Pd₇Au₃Zn₂ (Fmmm, #69), Al-for-Zn substitution, 1 of 6 replaced by r²SCAN -> lattice constant a 5.688 Å, lattice constant b 7.518 Å, lattice constant c 17.20 Å, mean distance from the doped site to its 12 nearest neighbours 2.770 Å, change in volume per atom 0.047 %
Y3CTe (Cmcm) by r²SCAN -> lattice constant a 3.868 Å, lattice constant b 12.55 Å, lattice constant c 9.703 Å, density 5.728 g/cm³, mean distance to the nearest neighbour 2.640 Å, shortest distance between two atoms 2.499 Å
MnBiO₄, (110)-oriented film, thickness: approx. 8 Å, indexing: ordered cell by PBEsol -> lattice constant a 6.376 Å, lattice constant b 10.21 Å, mean distance to the nearest neighbour 1.793 Å, height between the outermost atoms 6.925 Å
Mo₂STe₃ (P6̄m2, #187), W-for-Mo substitution (site 1 of 3), 1 of 12 replaced by r²SCAN+rVV10 -> lattice constant a 3.441 Å, mean distance from the doped site to its 6 nearest neighbours 2.458 Å, change in volume per atom -0.003 %
Ag₄Al₅ (C2/m, #12) by r²SCAN -> lattice constant a 9.105 Å, lattice constant b 3.121 Å, lattice constant c 11.22 Å
post-perovskite magnesium metagermanate, Ni-for-Ge substitution, 1 of 6 replaced by HSE06 -> lattice constant a 2.801 Å, lattice constant b 9.312 Å, lattice constant c 6.900 Å, mean distance from the doped site to its 6 nearest neighbours 1.873 Å, change in volume per atom -0.778 %
strontium orthostannate (P4₂/ncm, #138), Ga-for-Sn substitution, 1 of 4 replaced by r²SCAN -> lattice constant a 5.713 Å, lattice constant c 12.51 Å, mean distance from the doped site to its 6 nearest neighbours 1.986 Å, change in volume per atom -1.980 %
Fr2NaFeCl6 (Fm-3m) by r²SCAN -> lattice constant a 10.46 Å
SrIr₅Zn₇ (C2, #5), Cd-for-Zn substitution (next to 5 Ir, 1 Sr and 4 Zn), 1 of 14 replaced by r²SCAN -> lattice constant a 10.40 Å, lattice constant b 8.633 Å, lattice constant c 5.500 Å, mean distance from the doped site to its 10 nearest neighbours 2.839 Å, change in volume per atom 1.236 %
Sc₈SnSb₅ (I4̄, #82) by r²SCAN -> lattice constant a 8.700 Å, lattice constant c 8.684 Å
MoPt₂ (C2/m, #12) by r²SCAN -> lattice constant a 4.823 Å, lattice constant b 8.317 Å, lattice constant c 2.764 Å, density 17.76 g/cm³, mean distance to the nearest neighbour 2.732 Å, mean distance from Pt to its 12 nearest neighbours 2.780 Å
NiCdF6 (R-3) by r²SCAN -> lattice constant a 4.948 Å, lattice constant c 13.82 Å
Ni₄Au₃ (I4/mmm, #139) by PBEsol -> lattice constant a 2.767 Å, lattice constant c 24.26 Å, density 14.77 g/cm³, mean distance to the nearest neighbour 2.502 Å, shortest distance between two atoms 2.384 Å
RbTlCdSe₂ (C2/m, #12) by r²SCAN -> lattice constant a 17.73 Å, lattice constant b 4.445 Å, lattice constant c 9.993 Å
MgZn₂S₃ (I4̄m2, #119) by PBEsol -> lattice constant a 3.848 Å, lattice constant c 16.44 Å, density 3.428 g/cm³, mean distance to the nearest neighbour 2.347 Å, shortest distance between two atoms 2.330 Å
Na₂GaI₃ (Immm, #71), S-for-I substitution (site 2 of 2), 1 of 27 replaced by r²SCAN -> lattice constant a 4.588 Å, lattice constant b 6.429 Å, lattice constant c 13.81 Å, mean distance from the doped site to its 6 nearest neighbours 2.881 Å, change in volume per atom -2.045 %